Computed values

Crystal	Space group	System	Method	Remark	Result
Ru	P6₃/mmc	phosphorus solute on a ruthenium site at an edge ⟨a⟩ dislocation on the basal plane, dislocation with 1/3⟨11-20⟩ Burgers vector on the (0001) slip plane, line parallel to ⟨1-100⟩, supercell length 9.3 Å per defect along the line	r2SCAN on PBEsol geometries	this method missed its lab check in other metals	binding energy to the dislocation (positive if they attract) 2.28 eV
Si(111), with one H on each top Si atom	-	ordered monolayer of the alkyne C12H5F17 (Si-H* + R-C≡CH → Si-CH=CHR*, R = 1H,1H,2H,2H-perfluorodecyl), 2.61 molecules per nm², 1 per cell	rev-vdW-DF2	this kind of calculation missed its lab check	monolayer thickness (from the uncoated surface's top atom to the molecules', not counting H) 12.7 Å
the gas-phase dissociative electron attachment e⁻ + V(OH) → V⁻ + OH	-	-	PBE0-D3(BJ)//ωB97X-D3(BJ)	not checked against measurements	thermochemical threshold energy at 0 K 3.92 eV
pair of neutral C and Na atoms in vacuum	-	head-on approach along the lowest potential curve found, at the stated c.m. energy	scalar-relativistic CCSD(T)	not checked against measurements	distance of closest approach (at 1 eV) 1.587 Å; distance of closest approach (at 3 eV) 1.469 Å; distance of closest approach (at 10 eV) 1.186 Å; distance of closest approach (at 30 eV) 0.878 Å; distance of closest approach (at 100 eV) 0.621 Å; distance of closest approach (at 300 eV) 0.4349 Å
reaction [NiCl2]2(g) + 4 SiHCl3(g) → Ni2Si(s) + 3 SiCl4(g) + 4 HCl(g)	-	-	optB88-vdW//rev-vdW-DF2	this method missed its lab check, putting depositions too far uphill	electronic reaction energy -2.87 eV; reaction free energy with each gas at 1 bar (200 °C) -3.52 eV; reaction free energy with each gas at 1 bar (300 °C) -3.65 eV; reaction free energy with each gas at 1 bar (400 °C) -3.77 eV
the gas-phase dissociative electron attachment e⁻ + [NbCl5]2 → NbCl5⁻ + NbCl5	-	-	ωB97M-V//ωB97X-D3(BJ)	not checked against measurements	thermochemical threshold energy at 0 K -2.81 eV
unsupported 8-cation-layer HfO₂ (112) slab cleaved from the tetragonal P42/nmc phase	-	Miller indices refer to a 3.6 × 3.6 × 5.2 Å cell, 1 O per 36 Å² cell on each surface replaced by 2 F each	PBEsol on r2SCAN+rVV10 geometries	not checked against measurements	energy of the crystal that it was cut from relative to the bulk monoclinic (P21/c) phase 134.8 meV per cation
adsorbate-free W(110)	-	O atom (in ClMoO2; bonded to Mo, and to W of the surface) of the adsorbed product of the step MoO2Cl2 → MoO2Cl* + Cl*, surface coverage 0.88 nm⁻²	PBEsol ΔSCF on r2SCAN+rVV10 geometries	its lab check passed, but had no case like this; the product may have lower forms	core-level O 1s binding energy (from the Fermi level, calibrated to one measured line) 530.21 eV
a-SiO₂ (4.1 OH/nm²)	-	loss peak (mostly the O-H stretch of OH bonded to Si; the higher in wavenumber of 2 such) in the infrared difference spectrum (after less before, reacting groups only, field normal to the surface, 20 cm-1 line width) of the step O-H* + SiMe3Cl → O-SiMe2Cl* + CH4, 1.5 nm² supercell	r2SCAN+rVV10	not checked against measurements; one small patch, and a learned potential made the glass; the product may have lower forms	infrared intensity lost (per cell, as that of one line of the same height) 60 km/mol
amorphous Al₂O₃ film with TiN(001) top and bottom electrodes and 5.2 × 10¹⁴ cm⁻² of extra oxygen	-	Al atom (bonded to 4 O at 1.75 to 1.92 Å; 2.8 Å from the defect's centre; 3.3 Å into the amorphous Al2O3 from the electrode's outer plane) at an O vacancy (1.9 Å into the amorphous Al2O3 from the electrode's outer plane) in a stack	LAK ΔSCF on r2SCAN geometries	atoms' shifts narrowly missed their lab check; one small model of the interface; the stack has a lower, rebuilt form; the frozen core made Al's shifts 12% off in test molecules	core-level Al 2p binding-energy shift (relative to the same atom without the defect) 0.66 eV
initially bare TiN(100), then modified (N replaced by 3 F: 1.4 per nm²)	-	recoil ejection of F from the surface, outward normal impulse on an outermost fluorine atom bound to 1 surface titanium atom, 0.71 nm² simulation cell at 0 K	r2SCAN molecular dynamics	not checked against measurements; the fragment may still share charge with the slab where its flight was stopped; from the kinematics of one elastic head-on hit from behind, so not a sputtering threshold	minimum He ion energy to give the threshold recoil 10.8 eV; minimum Ne ion energy to give the threshold recoil 6.24 eV; minimum Ar ion energy to give the threshold recoil 7.14 eV; minimum Kr ion energy to give the threshold recoil 10.3 eV; minimum Xe ion energy to give the threshold recoil 14.1 eV; minimum electron energy to give the threshold recoil 51.4 keV
ZrO₂ with the tetragonal P42/nmc structure	-	polar-phase (001) in-plane lattice, ε_∥ = -1%, this phase in its lowest-energy epitaxial orientation	DFT-PBEsol	the same calculation in r2SCAN+rVV10 missed its lab check	mean static permittivity (at fixed strain) 47.5; static permittivity normal to the film (at fixed strain, with its fourfold axis in the film's plane) 64.8; lowest principal static permittivity (at fixed strain) 19.3; middle principal static permittivity (at fixed strain) 58.2; highest principal static permittivity (at fixed strain) 64.8
gas-phase dissociative ionization e⁻ + SiCl2(OEt) → SiCl2⁺ + OEt + 2 e⁻	-	-	r2SCAN-D4//ωB97X-D3(BJ)	not checked against measurements; a structure keeps a stray imaginary mode	thermochemical threshold energy at 0 K 12.43 eV
EtSH adsorbed on bare α-Al2O3(0001)	-	not dissociated, surface concentration 0.73E14 cm-2	ωB97M-V//r2SCAN+rVV10	not checked against measurements	adsorption energy (negative if bound) -1.39 eV
gas-phase reaction GeH2Et2 → GeH2Et + Et	-	-	a collision-limit estimate on ωB97M-V//PBE0-D3(BJ)	not checked against measurements	log10 of an upper bound on the high-pressure rate constant in s⁻¹ (200 °C) -14.1; log10 of an upper bound on the high-pressure rate constant in s⁻¹ (300 °C) -8.1; log10 of an upper bound on the high-pressure rate constant in s⁻¹ (400 °C) -3.9
3C-SiC	-	substitutional Sn impurity at the Si site	DD-RSH-CAM	-	distance from the Sn atom to its nearest neighbour, C (charge 0) 2.08 Å; displacement of the Sn atom from the lattice site (charge 0) 0.00 Å
amorphous In-Ga-Zn oxide (In:Ga:Zn = 5:1:3)	-	O atom (bonded to 2 In and 1 Zn; 2.81 Å from the defect) at interstitial H (charge +1; as a hydroxyl; nearest metals Zn at 2.4 Å, In at 2.7 Å, In at 2.9 Å, In at 2.9 Å and In at 2.9 Å)	LAK on r2SCAN geometries	such values missed their lab check; a learned potential made the glass; includes a lasting rearrangement of the glass	quadrupole coupling C_Q of ¹⁷O 3.38 MHz
2×1 reconstruction of the clean Ge(001) surface	-	reaction Ga (adatom) + Ge (top layer) → Ga (top layer) + Ge (adatom) (incorporation of an adatom), surface cell area 2.56 nm²	rev-vdW-DF2//r2SCAN+rVV10	not checked against measurements	incorporation energy (negative if favourable) 0.07 eV
the second transition state in the aqueous cleavage of the Si-O bond of Si(OH)3-OSiH3 (a cluster model of SiO2) by acid hydrolysis with H3O⁺	-	no further explicit waters, etchant at 1 mol/L, associative path; at this point: Si-O breaks	B3LYP-D4/C-PCM	-	Si-O distance (bond to the leaving group) 3.027 Å; magnitude of the imaginary frequency 106 cm-1
CH₂CHCH/Ir(211)	-	-	rev-vdW-DF2	this method missed its lab check	formation energy (against CH4(g) and H2(g)) 1.47 eV
a-In-Zn-O (cation ratio In:Zn = 1:1)	-	Zn atom (bonded to 4 O; 3.53 Å from the defect) at an O vacancy (charge +2; the missing O was bonded to 3 In and 1 Zn; nearest metals Zn at 2.1 Å, In at 2.4 Å, In at 2.6 Å, In at 2.7 Å and Zn at 2.8 Å)	DFT-r2SCAN	not checked against measurements; a learned potential made the glass; without the cell's charged background, about 0.2 eV higher per unit of positive charge; with the core hole its sign may differ	initial-state Zn 1s binding-energy shift (relative to its element's mean in the defect-free film) 0.41 eV; initial-state Zn 1s binding-energy shift (relative to the same atom without the defect) 0.07 eV
CCHCHCHC* dissociation into CHCHCHC* and C* on Rh(111) with 4.0 preadsorbed N atoms per nm²	-	1.01 nm² surface supercell	harmonic transition-state theory on rev-vdW-DF2	this method missed its lab check on clean surfaces' barriers	log10 of the forward rate constant in s⁻¹ (200 °C) -5.7; log10 of the forward rate constant in s⁻¹ (300 °C) -2.5; log10 of the forward rate constant in s⁻¹ (400 °C) -0.3
an adatom of Au on free-standing monolayer 2H-WSe2	-	-	r2SCAN+rVV10 + SOC	such values missed their lab check	transition level above valence band (+1/0) -0.22 eV; transition level below conduction band (+1/0) 1.63 eV; transition level relative to the vacuum level (+1/0) -5.31 eV; transition level above valence band (0/-1) 1.13 eV; transition level below conduction band (0/-1) 0.29 eV; transition level relative to the vacuum level (0/-1) -3.96 eV
the gas-phase reaction BF3(OH2) → BF3 + H2O	-	-	PBE0-D3(BJ)	-	B-O distance to the leaving ligand in the reactant 1.777 Å; total Wiberg-Mayer bond order to the leaving ligand 0.41; relaxed force constant of the bond that breaks 41 N/m; Bader charge on the leaving ligand in the reactant 0.08 e; electronic dissociation energy to unrelaxed fragments 95 kJ/mol
gas-phase reaction GaMe2(NiPr2) → GaHMe2 + iPrN=CMe2	-	-	ωB97M-V//PBE0-D3(BJ)	not checked against measurements	activation enthalpy at 298 K (one step) 136.3 kJ/mol; Gibbs energy of activation at 298 K and 1 bar (one step) 140 kJ/mol; Gibbs energy of activation at 500 K and 1 bar (one step) 141 kJ/mol; Gibbs energy of activation at 700 K and 1 bar (one step) 141 kJ/mol
pair of neutral Rb and Bi atoms in vacuum	-	head-on approach along the lowest potential curve found, at the stated c.m. energy	scalar-relativistic PBE0	not checked against measurements; lacks spin-orbit coupling, which matters here	distance of closest approach (at 1 eV) 2.520 Å; distance of closest approach (at 3 eV) 2.264 Å; distance of closest approach (at 10 eV) 1.916 Å; distance of closest approach (at 30 eV) 1.605 Å; distance of closest approach (at 100 eV) 1.270 Å
the gas-phase dissociation Si(CH2Ph)F3 → SiF3 + CH2Ph	-	-	B2GP-PLYP-D3(BJ)//ωB97X-D3(BJ)	not checked against measurements; spin-contaminated	bond dissociation energy at 0 K 3.84 eV
amorphous Si₃N₄ with surface densities of 4.3 NH₂ and 4.3 NH per nm²	-	reaction [C4H6O2]H* + RuO4 → [C4H6O2]ORuO2(OH)* at a full inhibitor layer of butanoic acid (bound by nPrCOOH + NH2* → C4H7O2* + NH3; 4.3 per nm²), 10 Pa gas pressure, 1.16 nm² cell	transition-state theory on rev-vdW-DF2//r2SCAN+rVV10	not checked against measurements; its edge-sharing tetrahedra may be unusually reactive; one patch of a glass that a learned potential made; the slab has a lower form; with estimated vibrations	log10 of the net rate per site in s⁻¹, ignoring competing reactions (150 °C) -6.6; log10 of the net rate per site in s⁻¹, ignoring competing reactions (250 °C) -5.1; log10 of the net rate per site in s⁻¹, ignoring competing reactions (350 °C) -4.3
WC	P6̄m2	brittle cleavage parallel to the (0001) crystallographic plane, WC-type structure, with a stepped cut in a cell of 5.82 × 5.82 Å at 60°	r2SCAN+rVV10 on r2SCAN geometries	not checked against measurements	relaxed work of separation (both faces together, for the lowest structure found in r2SCAN) 8.45 J/m²
a shorted capacitor of tetragonal (P4mm) BaTiO3 (001) between RuO2-ended SrRuO3(001) electrodes	-	17 cation planes thick, ending in BaO, cubic perovskite SrRuO3 strained to fit the film, abrupt single-domain model, with La in place of all the outermost cations at its top interface, polarized away from the top interface, reached by spontaneous reversal from the opposite polarity	TASK on r2SCAN+rVV10 geometries	not checked against measurements; sensitive to spin; a band edge is near the Fermi level in r2SCAN+rVV10, so carriers may spill into the film	out-of-plane electric field in the film (negative if it opposes the polarization) -0.8 MV/cm
a-Ga-Zn-O (cation ratio Ga:Zn = 1:2)	-	Zn atom (bonded to 4 O; 3.53 Å from the defect) at an O vacancy holding one H (charge +1; as H on metal; the missing O was bonded to 4 Zn; nearest metals Zn at 1.8 Å, Zn at 2.0 Å, Zn at 2.5 Å, Zn at 3.0 Å and Ga at 3.0 Å)	HSE06 on r2SCAN geometries	such values missed their lab check; a learned potential made the glass	quadrupole coupling C_Q of ⁶⁷Zn 14.1 MHz
5-layer stack of MoS2 in AbA CaC BcB CbC BaB stacking	-	site order: bottom to top, uppercase = anion	rev-vdW-DF2	not checked against measurements	mean electrostatic potential at layer 2's atoms minus layer 1's (from the bottom) 71.3 mV; mean electrostatic potential at layer 3's atoms minus layer 2's (from the bottom) 61.7 mV; mean electrostatic potential at layer 4's atoms minus layer 3's (from the bottom) -0.1 mV; mean electrostatic potential at layer 5's atoms minus layer 4's (from the bottom) -69.8 mV